We ran r2SCAN+rVV10 on In3PAsSb (#44) (remark: doubtful: the gap is so narrow that the bands may be inverted) and found that its electron effective mass is 0.03 m_e.
When ZrTiO4 (I-4m2) (+2% biaxial strain in the (001) plane, other dimensions held) is calculated with r2SCAN, the electron effective mass is 0.85 m_e.